Relaxed structures from a DFT study of W on Hf's site near the interface of amorphous HfO2 on monolayer WS2

They can include metastable forms and reference structures, such as a clean host or a free molecule. Learned potentials proposed many of the starting structures, and made any amorphous part.

A periodic cell (H8Hf45O96S32W17, charge +2), relaxed in r2SCAN+rVV10:
198
Lattice="12.6808 0 0 0 10.9819 0 0 0 19.6542" pbc="T T T"
S 1.305 1.476 1.521
S 4.455 1.482 1.513
S 7.631 1.475 1.484
S 10.827 1.483 1.525
S 2.879 4.215 1.54
S 6.045 4.212 1.503
S 9.241 4.199 1.506
S 12.411 4.206 1.514
S 10.823 6.946 1.472
S 1.313 6.959 1.501
S 4.45 6.976 1.525
S 7.633 6.96 1.478
S 2.896 9.725 1.503
S 6.045 9.723 1.517
S 9.235 9.732 1.485
S 12.421 9.722 1.474
W 9.222 6.048 3.039
W 7.638 8.792 3.04
W 10.832 8.788 3.019
W 12.404 0.546 3.075
W 2.883 0.562 3.086
W 6.051 0.565 3.068
W 9.217 0.566 3.054
W 1.301 3.299 3.102
W 4.473 3.304 3.086
W 7.639 3.303 3.057
W 10.819 3.311 3.088
W 12.406 6.047 3.06
W 2.887 6.05 3.09
W 6.056 6.052 3.059
W 1.31 8.793 3.054
W 4.472 8.803 3.079
S 1.286 1.456 4.647
S 4.474 1.472 4.648
S 7.631 1.475 4.623
S 10.791 1.458 4.638
S 6.068 4.229 4.628
S 9.217 4.234 4.627
S 12.396 4.238 4.65
S 1.3 6.971 4.637
S 4.486 6.97 4.638
S 7.647 6.972 4.605
S 10.799 6.968 4.589
S 2.882 9.705 4.638
S 6.072 9.711 4.635
S 9.238 9.684 4.565
S 12.403 9.679 4.602
S 2.9 4.222 4.664
H 9.044 9.982 6.761
H 11.184 7.407 6.931
H 8.732 3.334 7.176
O 2.507 2.018 7.29
O 11.803 10.673 7.347
O 11.972 2.595 7.429
H 6.334 5.346 7.359
O 9.096 10.689 7.415
Hf 10.589 1.228 7.53
O 6.788 6.192 7.515
O 11.975 7.436 7.488
O 3.634 6.495 7.618
O 8.604 2.513 7.678
O 1.531 4.739 7.66
O 5.339 3.813 7.848
O 4.259 9.67 7.783
O 1.847 9.664 7.952
O 5.157 0.949 8.174
Hf 3.044 0.401 8.288
Hf 3.579 4.63 8.299
Hf 1.011 2.799 8.369
Hf 12.574 9.276 8.419
Hf 6.544 2.382 8.52
O 7.618 8.837 8.539
O 10.683 4.699 8.588
Hf 0.077 5.772 8.611
Hf 3.223 8.103 8.59
Hf 5.97 10.013 8.761
O 1.282 7.348 9.068
Hf 7.216 6.893 9.245
O 7.41 0.541 9.301
O 0.995 1.035 9.28
O 10.358 0.794 9.451
O 5.322 7.938 9.482
O 10.705 8.91 9.539
Hf 9.043 10.085 9.477
O 2.889 3.177 9.647
O 7.706 4.55 9.553
O 9.207 6.44 9.608
O 0.457 4.228 9.892
W 9.588 4.502 9.982
O 3.76 5.471 10.182
O 3.147 0.143 10.293
O 6.055 2.543 10.442
O 0.491 9.639 10.36
O 12.131 6.523 10.48
O 11.057 3.293 10.729
O 3.076 8.262 10.708
O 5.704 10.354 10.684
O 8.698 2.928 10.936
O 8.48 8.606 10.965
O 6.492 6.146 11.098
Hf 10.261 7.503 11.064
Hf 1.153 0.512 11.188
Hf 0.906 7.883 11.19
Hf 4.635 6.955 11.28
O 8.762 0.068 11.375
Hf 10.267 1.567 11.359
Hf 6.824 0.901 11.45
Hf 3.012 3.946 11.507
O 10.218 5.383 11.521
Hf 6.862 4.104 11.601
Hf 12.264 4.695 11.751
Hf 4.002 10.153 11.854
O 1.548 5.389 11.951
O 1.818 2.269 12.127
O 12.021 0.76 12.157
O 11.738 8.271 12.219
O 4.934 4.106 12.341
O 5.181 8.566 12.506
O 2.085 10.268 12.514
O 4.832 0.714 12.754
Hf 8.303 9.303 12.879
O 6.977 2.392 12.975
O 1.603 7.874 13.025
O 8.207 4.674 13.056
O 3.79 6.45 13.095
O 9.347 7.405 13.073
O 9.841 1.718 13.325
O 7.131 10.818 13.267
O 12.338 3.541 13.411
O 10.033 9.84 13.534
O 12.209 6.098 13.592
O 2.803 4.021 13.725
Hf 1.845 6.067 14.008
Hf 11.223 0.379 14.17
Hf 1.372 2.579 14.191
O 6.048 5.928 14.187
Hf 11.124 7.918 14.183
Hf 8.556 3.014 14.316
Hf 8.071 6.281 14.429
Hf 5.009 7.692 14.356
O 7.179 8.294 14.423
Hf 1.644 9.449 14.404
Hf 5.926 0.89 14.495
Hf 4.674 4.452 14.479
O 12.294 9.599 14.619
O 1.764 0.551 14.698
O 3.609 9.143 14.829
O 4.759 2.459 15.125
Hf 11.589 4.768 15.182
O 9.994 6.105 15.167
O 12.474 1.761 15.388
O 0.972 4.592 15.354
O 1.442 7.542 15.369
O 7.513 1.778 15.54
O 10.21 3.257 15.488
O 7.802 4.511 15.528
O 3.514 5.903 15.456
O 5.706 10.34 15.719
O 10.205 0.536 15.822
O 9.911 8.691 15.887
O 2.272 2.606 16.154
O 11.982 6.71 16.224
O 5.259 7.804 16.371
O 7.866 6.909 16.495
O 5.292 4.474 16.595
Hf 7.099 8.872 16.625
O 1.669 9.679 16.65
Hf 1.29 0.73 16.759
Hf 3.927 9.537 16.87
Hf 11.226 2.108 17.073
Hf 4.239 2.479 17.127
Hf 10.17 7.096 17.13
O 8.094 10.523 17.145
O 11.828 4.163 17.173
Hf 0.839 7.769 17.236
O 3.348 0.545 17.338
Hf 1.234 4.011 17.328
O 12.081 0.122 17.435
Hf 7.217 5.052 17.357
Hf 10.264 10.185 17.378
Hf 7.744 1.54 17.534
Hf 3.818 6.027 17.461
O 1.607 5.967 17.827
O 3.087 7.933 17.811
O 5.806 1.594 17.939
O 0.518 2.244 18.029
O 11.603 8.429 17.956
O 7.875 3.421 18.142
O 3.252 4.044 18.058
O 9.755 1.253 18.204
O 8.94 8.506 18.248
O 5.678 9.4 18.166
O 9.164 5.662 18.259
O 5.676 6.073 18.513
H 5.877 10.222 18.635
H 9.536 4.896 18.713
H 5.845 6.817 19.105
H 8.808 8.323 19.186

A periodic cell (H8Hf45O96S32W17, charge -1, net moment 1 μB), relaxed in r2SCAN+rVV10:
198
Lattice="12.6808 0 0 0 10.9819 0 0 0 19.6542" pbc="T T T"
S 1.427 1.362 1.529
S 4.57 1.367 1.539
S 7.736 1.36 1.496
S 10.94 1.36 1.511
S 6.15 4.111 1.514
S 9.348 4.093 1.486
S 12.539 4.102 1.505
S 10.938 6.843 1.477
S 1.434 6.855 1.52
S 7.736 6.855 1.498
S 3.015 9.611 1.534
S 6.159 9.607 1.546
S 9.348 9.618 1.514
S 12.538 9.606 1.491
S 3.002 4.109 1.556
S 4.563 6.872 1.56
W 9.338 5.933 3.038
W 10.949 8.678 3.039
W 12.515 0.439 3.079
W 2.995 0.451 3.111
W 6.166 0.454 3.094
W 9.334 0.462 3.063
W 1.418 3.188 3.106
W 4.588 3.195 3.106
W 7.755 3.196 3.053
W 10.936 3.198 3.061
W 3 5.94 3.114
W 6.169 5.941 3.084
W 12.52 5.936 3.064
W 1.422 8.684 3.08
W 4.586 8.692 3.116
W 7.754 8.681 3.071
S 7.756 1.38 4.636
S 10.908 1.369 4.631
S 6.193 4.113 4.646
S 9.347 4.109 4.604
S 12.502 4.12 4.641
S 7.771 6.85 4.628
S 10.91 6.844 4.594
S 9.361 9.583 4.59
S 12.512 9.584 4.624
S 1.389 1.35 4.658
S 4.587 1.365 4.674
S 3.007 4.107 4.68
S 1.405 6.856 4.655
S 4.598 6.852 4.672
S 2.991 9.595 4.67
S 6.19 9.602 4.668
H 9.096 10.107 6.723
H 11.258 7.535 6.93
H 8.638 5.161 6.996
O 2.452 2.057 7.252
O 12.127 7.606 7.343
O 11.766 10.761 7.317
O 11.959 2.636 7.398
O 9.064 10.818 7.372
H 6.198 5.469 7.491
Hf 10.532 1.331 7.63
O 1.592 4.777 7.564
O 6.567 6.356 7.65
O 3.605 6.626 7.662
O 8.834 2.764 7.827
O 5.308 3.881 7.818
O 4.251 9.797 7.818
O 1.839 9.776 7.973
O 10.921 5.101 8.077
O 5.115 1.096 8.248
Hf 3.021 0.511 8.332
Hf 3.574 4.72 8.3
Hf 0.976 2.869 8.362
W 9.235 4.6 8.443
Hf 12.541 9.393 8.418
Hf 0.158 5.895 8.505
O 7.508 9.024 8.465
Hf 6.588 2.528 8.627
Hf 3.219 8.23 8.661
Hf 5.916 10.234 8.859
O 1.291 7.485 9.076
O 7.438 0.673 9.277
O 0.992 1.115 9.307
Hf 7.159 7.162 9.298
O 9.067 6.411 9.354
O 10.654 8.87 9.389
Hf 9.053 10.056 9.444
O 10.371 0.742 9.502
O 7.6 4.305 9.479
O 2.872 3.244 9.623
O 5.255 8.124 9.607
O 0.441 4.334 9.758
O 3.695 5.552 10.178
O 3.119 0.176 10.33
O 12.094 6.547 10.348
O 0.416 9.692 10.387
O 5.93 2.578 10.505
O 11.226 3.105 10.749
O 3.023 8.275 10.791
O 8.376 8.468 10.841
O 5.721 10.559 10.79
O 6.485 6.175 11.03
Hf 10.161 7.229 10.976
Hf 1.091 0.543 11.226
O 8.423 2.571 11.205
Hf 0.806 7.899 11.179
Hf 4.603 6.961 11.323
Hf 10.211 1.629 11.364
O 8.763 10.878 11.351
Hf 7.003 1.064 11.501
Hf 2.945 4.021 11.496
Hf 6.914 4.144 11.541
Hf 12.102 4.647 11.614
O 10.319 5.437 11.736
O 1.472 5.438 11.937
Hf 3.981 10.175 11.873
O 1.754 2.325 12.118
O 11.579 8.21 12.129
O 11.991 0.724 12.251
O 4.902 4.279 12.302
O 5.222 8.595 12.507
O 2.036 10.288 12.524
Hf 8.22 9.302 12.765
O 4.547 0.637 13.034
O 1.481 7.913 13.034
O 6.766 2.455 13.125
O 8.139 4.695 13.086
O 3.726 6.562 13.14
O 9.192 7.43 13.05
O 7.103 10.878 13.255
O 9.79 1.705 13.38
O 12.309 3.647 13.445
O 9.916 9.839 13.541
O 2.768 4.051 13.702
O 12.247 6.246 13.806
Hf 1.746 6.093 14.003
Hf 11.007 7.947 14.075
Hf 11.149 0.358 14.166
Hf 1.296 2.626 14.173
O 6.003 5.979 14.224
Hf 8.509 3.032 14.314
Hf 4.642 4.474 14.449
Hf 8.029 6.312 14.445
Hf 4.987 7.753 14.364
Hf 1.578 9.468 14.404
Hf 5.86 0.916 14.491
O 7.138 8.345 14.451
O 12.222 9.569 14.585
O 1.686 0.558 14.704
O 3.543 9.135 14.851
O 4.74 2.518 15.169
Hf 11.564 4.806 15.21
O 9.992 6.204 15.169
O 12.419 1.778 15.386
O 0.951 4.588 15.382
O 1.397 7.551 15.418
O 10.157 3.302 15.51
O 3.452 5.86 15.478
O 7.495 1.812 15.584
O 7.802 4.549 15.56
O 5.671 10.337 15.736
O 10.158 0.551 15.857
O 9.893 8.733 15.921
O 2.245 2.61 16.152
O 5.215 7.815 16.396
O 11.985 6.548 16.506
O 7.826 6.949 16.521
O 5.283 4.516 16.632
Hf 7.058 8.914 16.61
O 1.629 9.695 16.674
Hf 1.259 0.743 16.75
Hf 3.877 9.541 16.873
Hf 11.196 2.113 17.065
Hf 4.214 2.486 17.136
Hf 10.164 7.137 17.147
O 11.816 4.101 17.2
O 8.049 10.541 17.223
O 3.323 0.554 17.347
Hf 1.216 4.005 17.338
Hf 0.822 7.748 17.273
Hf 7.185 5.086 17.368
Hf 10.238 10.202 17.397
O 12.051 0.148 17.451
Hf 7.725 1.576 17.546
Hf 3.798 6.022 17.453
O 3.057 7.943 17.844
O 1.636 5.948 17.886
O 5.78 1.6 17.971
O 11.588 8.501 17.97
O 0.536 2.233 18.061
O 3.246 4.028 18.086
O 9.724 1.304 18.24
O 7.807 3.458 18.202
O 5.629 9.433 18.189
O 9.167 5.675 18.261
O 8.936 8.517 18.3
O 5.659 6.135 18.545
H 9.552 4.875 18.638
H 5.833 10.3 18.572
H 5.815 6.987 18.972
H 8.812 8.331 19.235

A periodic cell (H8Hf45O96S32W17), relaxed in r2SCAN+rVV10:
198
Lattice="12.6808 0 0 0 10.9819 0 0 0 19.6542" pbc="T T T"
S 1.398 1.379 1.521
S 4.546 1.384 1.531
S 7.713 1.379 1.496
S 10.911 1.381 1.516
S 2.974 4.122 1.55
S 6.128 4.124 1.511
S 9.324 4.108 1.494
S 12.504 4.114 1.507
S 1.406 6.868 1.511
S 4.538 6.887 1.55
S 7.713 6.869 1.493
S 10.91 6.855 1.475
S 2.989 9.628 1.523
S 6.134 9.623 1.539
S 9.318 9.632 1.509
S 12.511 9.621 1.481
W 9.311 5.949 3.04
W 10.922 8.692 3.031
W 2.97 0.467 3.1
W 6.141 0.47 3.089
W 9.306 0.473 3.062
W 12.491 0.452 3.072
W 1.389 3.203 3.101
W 4.563 3.209 3.1
W 7.73 3.213 3.057
W 10.908 3.215 3.074
W 2.974 5.955 3.104
W 6.143 5.957 3.076
W 12.494 5.952 3.06
W 1.397 8.698 3.068
W 4.56 8.709 3.105
W 7.725 8.694 3.066
S 1.364 1.363 4.647
S 7.729 1.393 4.637
S 10.884 1.371 4.633
S 6.163 4.131 4.641
S 9.315 4.133 4.619
S 12.48 4.141 4.642
S 1.383 6.873 4.646
S 7.741 6.865 4.625
S 10.886 6.864 4.592
S 9.331 9.593 4.583
S 12.489 9.592 4.611
S 4.56 1.379 4.665
S 2.982 4.123 4.673
S 4.572 6.87 4.659
S 2.964 9.613 4.659
S 6.161 9.618 4.66
H 9.03 10.12 6.707
H 11.335 7.41 6.896
O 2.501 1.936 7.231
O 12.105 2.555 7.303
O 11.926 10.624 7.329
H 8.687 5.013 7.384
O 12.167 7.48 7.381
O 9.175 10.795 7.379
H 6.309 5.405 7.478
Hf 10.752 1.192 7.58
O 1.615 4.731 7.594
O 3.626 6.608 7.579
O 6.648 6.289 7.694
O 5.295 3.862 7.796
O 4.273 9.688 7.82
O 9.246 2.782 7.891
O 1.867 9.624 8.005
O 10.981 5.007 8.127
Hf 2.997 0.369 8.308
O 5.029 1.014 8.27
Hf 1.075 2.801 8.323
Hf 3.594 4.748 8.274
O 7.564 8.998 8.441
Hf 0.167 5.797 8.541
Hf 12.586 9.238 8.484
Hf 6.384 2.457 8.722
Hf 3.264 8.129 8.701
W 9.417 4.364 8.765
Hf 5.944 10.174 8.815
O 1.321 7.376 9.136
O 7.408 0.69 9.186
O 1.018 1.056 9.299
Hf 7.208 7.146 9.311
O 10.656 8.82 9.411
Hf 9.078 10.061 9.435
O 10.437 0.715 9.493
O 7.644 4.095 9.521
O 9.094 6.185 9.507
O 2.888 3.271 9.602
O 5.309 8.029 9.603
O 0.361 4.155 9.792
O 3.643 5.621 10.129
O 3.141 0.113 10.312
O 12.061 6.466 10.352
O 0.477 9.613 10.432
O 10.626 3.419 10.469
O 5.758 2.549 10.57
O 5.768 10.444 10.745
O 3.083 8.245 10.843
O 8.405 8.461 10.83
O 6.542 6.13 11.005
Hf 10.175 7.24 11.036
Hf 1.105 0.51 11.22
Hf 0.84 7.788 11.224
Hf 10.08 1.679 11.288
O 8.24 2.487 11.3
O 8.699 10.92 11.306
Hf 4.654 6.87 11.378
Hf 2.885 4.053 11.461
Hf 6.819 1.032 11.6
Hf 6.862 4.123 11.586
Hf 12.039 4.616 11.583
Hf 3.998 10.108 11.838
O 1.419 5.5 11.906
O 10.396 5.533 11.986
O 11.953 0.866 12.111
O 1.772 2.325 12.094
O 11.615 8.196 12.123
O 4.842 4.447 12.23
O 5.29 8.562 12.49
O 2.108 10.35 12.559
Hf 8.223 9.344 12.764
O 4.799 0.636 12.852
O 8.134 4.724 13.061
O 9.187 7.497 13.068
O 1.508 7.958 13.057
O 6.646 2.574 13.197
O 3.717 6.612 13.197
O 9.806 1.788 13.316
O 12.307 3.659 13.37
O 7.226 10.97 13.362
O 9.951 9.888 13.46
O 2.765 4.082 13.666
O 12.292 6.319 13.878
Hf 1.747 6.129 14.034
Hf 11.153 0.426 14.094
Hf 11.021 7.993 14.081
Hf 1.314 2.649 14.162
O 6.002 6 14.218
Hf 8.493 3.067 14.298
Hf 8.035 6.347 14.445
Hf 5.01 7.796 14.376
Hf 1.596 9.507 14.42
Hf 5.859 0.952 14.543
Hf 4.633 4.497 14.458
O 7.143 8.382 14.465
O 12.24 9.64 14.523
O 1.724 0.604 14.706
O 3.566 9.179 14.843
O 4.673 2.511 15.159
Hf 11.556 4.844 15.197
O 9.999 6.244 15.165
O 12.423 1.814 15.333
O 0.936 4.588 15.352
O 1.421 7.585 15.444
O 10.154 3.331 15.469
O 7.817 4.583 15.545
O 3.423 5.821 15.51
O 7.48 1.853 15.586
O 5.654 10.355 15.743
O 10.17 0.58 15.782
O 9.934 8.758 15.878
O 2.24 2.647 16.152
O 5.207 7.829 16.408
O 11.992 6.561 16.539
O 7.831 6.975 16.513
O 5.292 4.513 16.611
Hf 7.054 8.934 16.633
Hf 1.266 0.78 16.746
O 1.633 9.728 16.67
Hf 3.873 9.564 16.887
Hf 11.193 2.139 17.018
Hf 4.203 2.514 17.148
Hf 10.17 7.169 17.144
O 11.806 4.122 17.168
O 8.057 10.576 17.155
Hf 1.205 4.036 17.327
Hf 0.823 7.775 17.293
Hf 10.243 10.238 17.343
O 12.051 0.181 17.398
O 3.317 0.582 17.358
Hf 7.196 5.104 17.361
Hf 7.721 1.599 17.549
Hf 3.793 6.041 17.471
O 1.634 5.97 17.891
O 3.051 7.965 17.855
O 5.777 1.617 17.962
O 0.52 2.264 18.04
O 11.579 8.546 17.958
O 3.241 4.053 18.093
O 9.73 1.315 18.189
O 7.823 3.478 18.189
O 9.171 5.703 18.248
O 5.625 9.477 18.192
O 8.92 8.566 18.257
O 5.665 6.119 18.538
H 5.813 10.35 18.569
H 9.559 4.916 18.65
H 5.827 6.921 19.048
H 8.813 8.442 19.206

A periodic cell (H8Hf45O96S32W17, charge -2), relaxed in r2SCAN+rVV10:
198
Lattice="12.6808 0 0 0 10.9819 0 0 0 19.6542" pbc="T T T"
S 1.403 1.362 1.54
S 4.557 1.366 1.545
S 7.715 1.361 1.483
S 10.917 1.359 1.529
S 2.991 4.108 1.548
S 6.141 4.101 1.52
S 9.342 4.093 1.481
S 12.518 4.094 1.514
S 10.918 6.84 1.484
S 1.415 6.853 1.523
S 7.725 6.855 1.503
S 2.999 9.607 1.536
S 6.152 9.613 1.535
S 9.333 9.616 1.525
S 12.53 9.605 1.482
S 4.548 6.876 1.564
W 9.319 5.92 3.044
W 10.96 8.682 3.043
W 2.975 0.447 3.11
W 6.162 0.449 3.096
W 12.494 0.416 3.083
W 9.285 0.477 3.071
W 1.416 3.198 3.111
W 4.565 3.196 3.107
W 7.757 3.19 3.056
W 10.906 3.202 3.072
W 2.982 5.928 3.111
W 6.154 5.935 3.083
W 12.497 5.934 3.067
W 1.398 8.684 3.079
W 4.588 8.707 3.113
W 7.723 8.683 3.073
S 10.882 1.367 4.643
S 6.181 4.106 4.643
S 9.333 4.11 4.629
S 12.487 4.118 4.643
S 7.755 6.849 4.625
S 10.891 6.844 4.597
S 1.392 6.854 4.65
S 9.344 9.579 4.587
S 12.508 9.579 4.639
S 1.369 1.349 4.653
S 4.573 1.364 4.669
S 7.731 1.387 4.656
S 3.001 4.111 4.689
S 4.583 6.855 4.662
S 2.977 9.59 4.665
S 6.18 9.607 4.68
H 9.041 10.115 6.696
H 11.336 7.535 6.83
H 8.636 5.219 7
O 2.461 2.068 7.272
O 12.151 7.607 7.344
O 11.787 10.771 7.332
O 11.958 2.643 7.417
O 9.078 10.795 7.379
H 6.189 5.476 7.467
Hf 10.534 1.329 7.587
O 1.591 4.775 7.573
O 6.545 6.362 7.655
O 3.606 6.622 7.675
O 8.837 2.777 7.817
O 5.304 3.877 7.825
O 4.255 9.794 7.825
O 1.846 9.774 7.986
O 10.924 5.104 8.092
Hf 3.026 0.511 8.331
O 5.114 1.094 8.254
Hf 3.572 4.716 8.298
Hf 0.976 2.87 8.37
W 9.232 4.604 8.422
Hf 12.548 9.389 8.417
Hf 0.159 5.895 8.505
O 7.511 9.018 8.468
Hf 6.587 2.528 8.618
Hf 3.223 8.229 8.665
Hf 5.922 10.232 8.856
O 1.297 7.48 9.088
O 7.439 0.674 9.272
O 1 1.115 9.315
Hf 7.164 7.154 9.294
O 9.07 6.401 9.364
O 10.663 8.871 9.398
Hf 9.062 10.056 9.432
O 10.354 0.758 9.478
O 7.6 4.306 9.469
O 2.878 3.248 9.636
O 5.262 8.123 9.614
O 0.45 4.339 9.768
O 3.699 5.554 10.183
O 3.126 0.178 10.333
O 12.096 6.548 10.351
O 0.424 9.691 10.39
O 5.936 2.576 10.502
O 11.24 3.106 10.759
O 3.03 8.277 10.797
O 8.381 8.465 10.842
O 5.727 10.558 10.789
O 6.492 6.173 11.031
Hf 10.165 7.23 10.978
Hf 1.099 0.543 11.228
O 8.43 2.572 11.195
Hf 0.81 7.899 11.182
Hf 10.216 1.628 11.346
Hf 4.611 6.96 11.323
O 8.768 10.876 11.344
Hf 7.011 1.063 11.493
Hf 2.951 4.028 11.5
Hf 6.921 4.141 11.534
Hf 12.108 4.652 11.617
O 10.327 5.441 11.748
O 1.476 5.444 11.943
Hf 3.987 10.173 11.872
O 1.76 2.326 12.123
O 11.584 8.21 12.132
O 11.993 0.722 12.239
O 4.909 4.277 12.303
O 5.231 8.596 12.508
O 2.043 10.288 12.526
Hf 8.223 9.301 12.761
O 4.55 0.632 13.038
O 1.488 7.915 13.037
O 6.775 2.45 13.119
O 8.143 4.694 13.082
O 3.733 6.563 13.14
O 9.196 7.431 13.052
O 7.107 10.878 13.25
O 9.793 1.707 13.367
O 12.319 3.652 13.449
O 9.919 9.841 13.535
O 2.774 4.056 13.706
O 12.254 6.252 13.815
Hf 1.752 6.097 14.008
Hf 11.009 7.95 14.078
Hf 11.151 0.362 14.156
Hf 1.302 2.629 14.175
O 6.01 5.982 14.22
Hf 8.514 3.03 14.311
Hf 8.036 6.312 14.446
Hf 4.994 7.755 14.367
Hf 1.582 9.469 14.406
Hf 5.868 0.914 14.49
Hf 4.648 4.479 14.452
O 7.144 8.343 14.453
O 12.226 9.574 14.576
O 1.694 0.56 14.702
O 3.545 9.131 14.852
O 4.743 2.517 15.161
Hf 11.569 4.809 15.214
O 9.998 6.205 15.171
O 12.423 1.777 15.377
O 0.958 4.593 15.386
O 1.392 7.554 15.423
O 10.164 3.302 15.501
O 3.459 5.87 15.478
O 7.501 1.812 15.584
O 7.807 4.548 15.554
O 5.673 10.33 15.726
O 10.163 0.55 15.845
O 9.909 8.728 15.913
O 2.248 2.612 16.148
O 5.218 7.813 16.398
O 11.989 6.542 16.52
O 7.834 6.949 16.519
O 5.289 4.519 16.615
Hf 7.058 8.908 16.621
Hf 1.263 0.745 16.748
O 1.631 9.697 16.674
Hf 3.881 9.543 16.875
Hf 11.201 2.111 17.06
Hf 4.218 2.488 17.129
O 11.821 4.097 17.196
Hf 10.17 7.139 17.155
O 8.053 10.539 17.198
O 3.327 0.556 17.336
Hf 1.22 4.006 17.342
Hf 0.827 7.75 17.282
O 12.055 0.148 17.438
Hf 7.197 5.081 17.369
Hf 10.242 10.204 17.39
Hf 3.805 6.026 17.457
Hf 7.727 1.569 17.551
O 3.058 7.945 17.837
O 1.645 5.949 17.883
O 5.779 1.599 17.955
O 11.593 8.507 17.964
O 0.538 2.231 18.052
O 3.252 4.03 18.074
O 9.729 1.295 18.224
O 7.818 3.45 18.188
O 9.168 5.67 18.25
O 5.628 9.442 18.181
O 8.942 8.526 18.291
O 5.664 6.101 18.536
H 5.827 10.296 18.592
H 9.548 4.903 18.695
H 5.82 6.86 19.11
H 8.837 8.407 19.242

A periodic cell (H8Hf45O96S32W17, charge -3, net moment 1 μB), relaxed in r2SCAN+rVV10:
198
Lattice="12.6808 0 0 0 10.9819 0 0 0 19.6542" pbc="T T T"
S 0.015 9.646 1.347
S 1.483 1.406 1.539
S 4.65 1.416 1.541
S 7.815 1.39 1.491
S 11.02 1.397 1.509
S 6.226 4.14 1.521
S 9.435 4.107 1.463
S 3.091 4.163 1.547
S 12.612 4.153 1.502
S 1.502 6.9 1.515
S 7.792 6.879 1.501
S 10.981 6.927 1.506
S 9.422 9.623 1.512
S 3.103 9.661 1.528
S 6.239 9.662 1.52
S 4.633 6.924 1.563
W 9.363 5.915 3.035
W 11.173 8.849 3.021
W 12.571 0.362 3.054
W 3.074 0.496 3.099
W 6.244 0.485 3.092
W 9.406 0.485 3.052
W 4.661 3.24 3.109
W 7.851 3.233 3.053
W 11.015 3.246 3.061
W 1.505 3.265 3.102
W 3.07 5.985 3.11
W 6.232 5.973 3.086
W 12.586 5.985 3.054
W 4.687 8.75 3.111
W 7.775 8.698 3.066
W 1.477 8.751 3.062
S 10.958 6.945 4.536
S 1.434 1.383 4.612
S 7.843 1.409 4.629
S 10.981 1.397 4.633
S 6.27 4.143 4.647
S 9.434 4.127 4.626
S 12.576 4.177 4.633
S 1.47 6.909 4.637
S 7.832 6.876 4.619
S 9.442 9.584 4.56
S 4.66 1.406 4.666
S 3.09 4.163 4.689
S 4.665 6.901 4.668
S 3.07 9.644 4.652
S 12.661 9.62 4.726
S 6.27 9.653 4.686
H 11.454 7.511 6.674
H 9.015 10.121 6.658
H 8.619 5.158 7.011
O 2.445 2.07 7.294
O 12.153 7.587 7.344
O 9.048 10.778 7.368
O 11.759 10.775 7.362
O 11.915 2.647 7.452
H 6.174 5.468 7.453
Hf 10.497 1.324 7.561
O 1.562 4.765 7.583
O 6.534 6.345 7.67
O 3.588 6.606 7.684
O 8.779 2.762 7.847
O 5.282 3.861 7.83
O 4.228 9.78 7.837
O 1.822 9.76 8.006
O 10.893 5.096 8.105
Hf 3.001 0.501 8.336
O 5.088 1.081 8.263
Hf 3.546 4.698 8.29
Hf 0.948 2.861 8.378
Hf 12.522 9.371 8.405
W 9.209 4.582 8.453
Hf 0.132 5.885 8.507
O 7.482 9.004 8.477
Hf 6.567 2.521 8.622
Hf 3.198 8.212 8.671
Hf 5.895 10.22 8.859
O 1.278 7.456 9.107
O 7.41 0.658 9.277
O 0.977 1.108 9.322
Hf 7.137 7.143 9.306
O 9.04 6.392 9.378
O 10.639 8.864 9.405
Hf 9.038 10.049 9.42
O 10.308 0.762 9.464
O 7.558 4.302 9.49
O 2.853 3.24 9.646
O 5.232 8.106 9.621
O 0.424 4.327 9.779
O 3.67 5.545 10.184
O 3.1 0.171 10.34
O 12.065 6.539 10.354
O 0.396 9.677 10.387
O 5.907 2.559 10.508
O 11.195 3.108 10.761
O 3.004 8.27 10.806
O 8.354 8.456 10.847
O 5.697 10.543 10.794
O 6.463 6.166 11.049
Hf 10.137 7.226 10.98
Hf 1.072 0.528 11.229
O 8.399 2.559 11.197
Hf 0.781 7.889 11.187
Hf 10.186 1.615 11.337
Hf 4.581 6.945 11.329
O 8.741 10.863 11.342
Hf 6.984 1.049 11.493
Hf 2.917 4.023 11.501
Hf 6.886 4.127 11.539
Hf 12.077 4.645 11.621
O 10.299 5.438 11.758
Hf 3.957 10.157 11.874
O 1.443 5.441 11.95
O 1.729 2.314 12.127
O 11.557 8.2 12.138
O 11.961 0.712 12.232
O 4.874 4.265 12.304
O 5.202 8.584 12.514
O 2.012 10.273 12.53
Hf 8.193 9.289 12.763
O 4.518 0.611 13.049
O 1.458 7.904 13.046
O 6.744 2.436 13.122
O 8.115 4.679 13.082
O 3.701 6.551 13.145
O 9.166 7.421 13.056
O 7.079 10.866 13.253
O 9.763 1.695 13.362
O 12.289 3.645 13.45
O 9.89 9.83 13.533
O 2.739 4.047 13.711
O 12.222 6.244 13.825
Hf 1.719 6.089 14.018
Hf 10.975 7.94 14.085
Hf 11.12 0.354 14.155
Hf 1.27 2.619 14.178
O 5.979 5.969 14.217
Hf 8.482 3.014 14.313
Hf 8.004 6.298 14.447
Hf 4.965 7.744 14.372
Hf 1.549 9.457 14.414
Hf 5.838 0.897 14.497
Hf 4.614 4.47 14.457
O 7.112 8.328 14.457
O 12.194 9.566 14.575
O 1.66 0.547 14.704
O 3.511 9.114 14.859
O 4.707 2.501 15.156
Hf 11.537 4.798 15.222
O 9.967 6.191 15.174
O 12.389 1.768 15.373
O 0.925 4.583 15.393
O 1.351 7.544 15.434
O 10.133 3.289 15.498
O 3.425 5.862 15.481
O 7.47 1.798 15.588
O 7.773 4.533 15.55
O 5.64 10.311 15.729
O 10.129 0.537 15.838
O 9.872 8.711 15.907
O 2.211 2.601 16.149
O 5.187 7.795 16.4
O 11.955 6.526 16.536
O 7.804 6.928 16.516
O 5.256 4.505 16.599
Hf 7.028 8.884 16.638
O 1.599 9.685 16.677
Hf 1.231 0.733 16.751
Hf 3.852 9.531 16.882
Hf 11.167 2.095 17.062
Hf 4.184 2.478 17.125
O 11.787 4.081 17.196
Hf 10.134 7.129 17.162
O 8.019 10.526 17.182
O 3.297 0.544 17.33
Hf 1.185 3.994 17.349
Hf 0.791 7.742 17.297
O 12.022 0.135 17.423
Hf 7.171 5.062 17.373
Hf 10.206 10.193 17.392
Hf 3.772 6.016 17.462
Hf 7.692 1.549 17.559
O 3.024 7.931 17.834
O 5.745 1.596 17.947
O 1.612 5.938 17.882
O 11.547 8.506 17.95
O 0.501 2.215 18.047
O 3.217 4.019 18.065
O 9.698 1.268 18.216
O 7.801 3.43 18.174
O 9.132 5.656 18.246
O 5.594 9.412 18.184
O 8.89 8.516 18.282
O 5.631 6.054 18.526
H 9.507 4.92 18.747
H 5.797 10.23 18.659
H 5.761 6.695 19.237
H 8.792 8.435 19.239
